DFT results

Task: estimate the RPBE result for cubic cobalt monoaluminide in #221 (under uniaxial strain perpendicular to (111), in-plane lattice parameters fixed).
Answer: true stress σ at a tensile strain of 1.2% 3.99 GPa, true stress σ at a tensile strain of 3% 9.14 GPa, true stress σ at a tensile strain of 6% 15.9 GPa, true stress σ at a tensile strain of 9% 20.8 GPa, true stress σ at a tensile strain of 12% 24.3 GPa and true stress σ at a tensile strain of 15% 26.6 GPa

Task: estimate the HSE06-D3(BJ)//r2SCAN+rVV10 result for the reaction InCH3(g) → InCH3* (adsorption of a growth species) on H-terminated InN(0001) (3/4 ML H, 1.30 nm² supercell) (remark: not checked against measurements).
Answer: energy change on adsorption ΔE -2.42 eV

Task: estimate the r²SCAN result for a Ga atom (bonded to 4 O; 3.55 Å from the defect) at an O vacancy holding one H (charge -1; as H on metal; the missing O was bonded to 1 In and 2 Ga; nearest metals Ga at 1.8 Å, In at 2.4 Å, Ga at 2.8 Å, In at 3.4 Å and Ga at 3.5 Å) in amorphous In-Ga-Zn-O (In:Ga:Zn = 3:2:1) (remark: not checked against measurements; a learned potential made the glass; it may ionize in a larger cell; metals trap two of the electrons, and in HSE06 such forms are almost never as stable as charge +1; without the cell's charged background, about 0.2 eV higher per unit of positive charge; with the core hole its sign may differ).
Answer: ΔE$_B$(Ga 1s, initial state) with respect to the pristine-film Ga average -0.10 eV and initial-state contribution to the Ga 1s binding energy shift, referenced to the same atom with no defect present -0.03 eV

Task: estimate the r2SCAN + T-matrix and Boltzmann transport result for Ru on In's site in bixbyite In2O3 in Ia-3 (S6-symmetric In site, charge +2, 3 unpaired electrons, no free-carrier scattering, 1e20 defects/cm³, 300 K, relaxation-time approximation) (remark: this method missed its lab check on dopants that give free carriers; the defect's scattering is probably a little low; leaves out scattering by the defect's spin or reorientation; the change in the bonds probably reaches beyond the atoms calculated).
Answer: phonon frequency f_50 at 50% of the accumulated κ$_{ph}$ 1.5 THz and phonon mean-free-path threshold below which 50% of heat conduction occurs 130 nm

Task: estimate the DD-PBE0 on HSE06 geometries result for an interstitial Pt atom (Pt$_{\mathrm{i}}$) in gallium mononitride (charge +3, spin 1/2, about C1 symmetry, nucleus: Ga with 4 N at 1.82 to 2.22 Å, 1 Pt at 2.40 Å and 2 Ga at 2.63 to 2.73 Å, 2.4 Å from the atom with the most spin) (remark: this charge is never the stable one).
Answer: C$_Q$(⁶⁹Ga) -58.4 MHz and integrated spin magnetization in the atom's Voronoi volume -0.005 electrons

Q: What does PBEsol on HSE06 geometries give for a Si–vacancy defect pair (Si$_{\mathrm{In}}$–V$_{\mathrm{P}}$) in indium monophosphide (charge +1, spin 1/2, about Cs symmetry, nucleus: Si with 3 P at 2.28 Å, part of the defect and with the most spin) (remark: the isotropic part lacks core polarization)?
A: The ²⁹Si isotropic hf coupling (A$_{xx}$ + A$_{yy}$ + A$_{zz}$)/3 is -436 MHz and the axial spin-dipolar term b of the ²⁹Si A-tensor (A∥ = a$_{iso}$ + 2b) is -42.9 MHz.

Q: What does transition-state theory with Eckart tunneling on PBE0-D3(BJ)//ωB97X-D3(BJ) give for the oxidative addition reaction Rh(CH$_2$CHCH$_2$)(CO)$_2$ + HF → RhH(CH$_2$CHCH$_2$)F(CO)$_2$ in the gas phase (remark: the same calculation in ωB97M-V missed its lab check on rates; may be far slower at low pressure)?
A: The log₁₀ of the second-order rate constant (cm³ molecule⁻¹ s⁻¹) in the infinite-pressure limit at 100 °C is -34.7, the log₁₀ of the second-order rate constant (cm³ molecule⁻¹ s⁻¹) in the infinite-pressure limit at 200 °C is -30.1, the log₁₀ of the second-order rate constant (cm³ molecule⁻¹ s⁻¹) in the infinite-pressure limit at 300 °C is -27.1 and the log₁₀ of the second-order rate constant (cm³ molecule⁻¹ s⁻¹) in the infinite-pressure limit at 400 °C is -24.9.

Q: What does HSE06 on r2SCAN geometries give for the 24 Zn atoms in amorphous gallium-zinc oxide (2:1 Ga:Zn) (quenched structure 7, no defects) (remark: such values missed their lab check; a learned potential made the glass)?
A: The mean absolute ⁶⁷Zn quadrupolar coupling constant C_Q over all sites is 26.0 MHz, the ⟨abs(C_Q)⟩ of ⁶⁷Zn over the 21 sites with 4 Zn–O bonds each is 26.9 MHz and the ⟨abs(C_Q)⟩ of ⁶⁷Zn over the 3 sites with 5 Zn–O bonds each is 19.7 MHz.